Within r2SCAN, an H atom (neighbours Zn at 1.68 Å (which has 4 O), Ga at 2.11 Å (5 O); nearest O at 2.34 and 2.36 Å) with the most spin in its sphere at interstitial H (charge 0; as H on metal; nearest metals Zn at 1.7 Å, Ga at 2.1 Å, Ga at 2.6 Å, In at 2.9 Å and In at 3.3 Å) in amorphous InGaZnO₄ generated with a cooling rate of 3 K/ps (remark: a learned potential made the glass; the structure isn't a minimum in HSE06; this form is never the stable one in HSE06) is found to have a net s spin on the atom (in its PAW sphere) of 0.208 electrons.